formula; space group; functional; result
HfFeRu4Ge2; R-3m; r2SCAN+rVV10; volume 14.0 Å³ per atom
ZrOsP; Pnma; PBE; formation energy -0.95 eV per atom
Zr6SiSb2; P-62m; r2SCAN; "energy above competing phases -40 meV/atom; states at Fermi level 0.31 per eV per atom"
Mg3VO4; P2/c; r2SCAN; net magnetic moment 0.00 μB per atom
SeS; C2; a learned potential, harmonic, on a structure that the potential relaxed and DFT didn't; "lowest optical phonon at Γ (negative if imaginary) by a learned potential 37 cm⁻¹; highest phonon at Γ without the LO shift by a learned potential 483 cm⁻¹; lowest phonon among the waves that double the cell (negative if imaginary) by a learned potential 16 cm⁻¹; most imaginary phonon (negative, or 0 if there is none) by a learned potential -23 cm⁻¹; top of the phonon spectrum by a learned potential 487 cm⁻¹"
Mn5Cl8; C2/m; r2SCAN+U+rVV10; "density 3.15 g/cm³; energy above competing phases 93 meV/atom"
Sc2OsB2; P4/mbm; r2SCAN; net magnetic moment 0.00 μB per atom
HBr2; P-1; r2SCAN+rVV10; formation energy -0.17 eV per atom